Simulation summary

Within r2SCAN, CaV$_2$O$_6$ (calcium vanadium oxide) (space group C2/m, #12) is found to have a mean distance from V to its 5 nearest neighbours of 1.821 Å.